We ran DFT-r2SCAN on the non-dissociated screw dislocation in AlAs in No. 216 (Burgers vector 1/2⟨110⟩, line along ⟨110⟩, core structure: glide set, reconstructed with a double period, dipole array with cores 20 Å apart) (remark: not checked against measurements) and found that its minimum bond angle in the dislocation core is 91 deg, its widest bond angle at the dislocation core is 127 deg, its (ΔV/V_bulk)_min of the atomic Voronoi cells at the core is -3.9 % and its max. ΔV/V_bulk of the atomic Voronoi cells at the core is 7.7 %.